Calculated properties

Formula & Symmetry & Case & Theory & Remark & Result \\
\hline
single Al impurity atom in a bond-switched amorphous SiO$_2$ network at ordinary density & - & charge 0, mean over cells' lowest sites & HSE06 on r2SCAN geometries & not checked against measurements; the glass is a bond-switching model & E$_{sol}$ vs. isolated Al atom -1.51 eV \\
TaN & P-62m & F migration by the interstitial mechanism, on the way F takes a site of N and pushes that atom out, in the fastest direction, along [001] & PBEsol + harmonic transition-state theory on rescaled r2SCAN geometries and vibrations & not checked against measurements; a lower path may have been missed & log10 of the diffusion coefficient in m²/s at 100 °C -65.3; log10 of the diffusion coefficient in m²/s at 400 °C -38.8; log10 of the diffusion coefficient in m²/s at 800 °C -26.5; Arrhenius activation energy E$_a$ of diffusion at 400 °C 4.40 eV; common logarithm of the diffusion frequency factor D₀ in m²/s at 400 °C -5.8 \\